Calculated properties

Q: What does PBEsol give for the SnLaSe (100) surface [I4/mmm] (8.4-Å-thick slab)?
A: The surface energy is 0.89 J/m2.

Q: What does TM give for the SnCuScS$_{3}$ (110) surface [Cmc2$_{1}$] (10.8-Å-thick slab) (remark: doubtful: it includes the strain energy of another functional's geometry)?
A: The surface energy is 0.59 J/m2.

Q: What does r2SCAN+SOC give for the RuWTi$_{2}$ (110) surface [P4/mmm] (6.5-Å-thick slab)?
A: The surface energy is 2.87 J/m2.

Q: What does LDA give for the Rh$_{7}$Nb$_{3}$ (100) surface [C2/m] (20.6-Å-thick slab) (remark: doubtful: it includes the strain energy of another functional's geometry)?
A: The surface energy is 2.75 J/m2.

Q: What does PET-MAD-S 1.6 (machine-learned potential) give for the AlCu$_{2}$PtSc$_{4}$ (11-20) surface [R-3m] (9.2-Å-thick slab)?
A: The surface energy is 1.39 J/m2.

Q: What does HSE06 give for the Sn$_{3}$Nb$_{4}$ (101) surface [I4/mmm] (7.0-Å-thick slab) (remark: doubtful: it includes the strain energy of another functional's geometry)?
A: The surface energy is 1.82 J/m2.

Q: What does r2SCAN+D3(BJ)-ATM+SOC give for the (11-20) surface of LiBa2AgP2 [P-6m2] (4.4 Å film) (remark: doubtful: it includes the strain energy of another functional's geometry)?
A: The surface energy is 0.74 J/m2.

Q: What does PBEsol+SOC give for the AlInMg (100) surface [P4/nmm] (10.8-Å-thick slab) (remark: doubtful: it includes the strain energy of another functional's geometry)?
A: The surface energy is 0.71 J/m2.

Task: estimate the SevenNet-l3i5 (machine-learned potential) result for the (11-20) surface of InAlO3 [R3c] (5.1 Å film).
Answer: surface energy 1.09 J/m2

Task: estimate the r2SCAN result for the PaCs$_{2}$F$_{7}$ (001) surface [C2/c] (10.4-Å-thick slab).
Answer: surface energy 0.20 J/m2

Task: estimate the HSE06 result for the Cr$_{5}$V$_{4}$ (110) surface [I4/mmm] (18.3-Å-thick slab) (remark: doubtful: it includes the strain energy of another functional's geometry).
Answer: surface energy 3.20 J/m2

Q: What does HSE06 give for the Y$_{5}$LaAs$_{6}$ (010) surface [C2/m] (12.3-Å-thick slab) (remark: doubtful: it includes the strain energy of another functional's geometry)?
A: The surface energy is 1.44 J/m2.

Task: estimate the MS0 result for the (100) surface of SrLa2S2F4 [I4/mmm] (8.0 Å film) (remark: doubtful: it includes the strain energy of another functional's geometry).
Answer: surface energy 0.68 J/m2

Task: estimate the MACE-MPA-0 (machine-learned potential) result for the PdTi$_{2}$N (11-20) surface [R-3m] (5.9-Å-thick slab).
Answer: surface energy 1.88 J/m2

Task: estimate the MACE-MPA-0 (machine-learned potential) result for the Ga$_{2}$Co$_{2}$Y (100) surface [P4/nmm] (8.1-Å-thick slab).
Answer: surface energy 1.30 J/m2

Task: estimate the AM05 result for the RuMgO$_{4}$ (001) surface [P2/c] (5.0-Å-thick slab).
Answer: surface energy 1.07 J/m2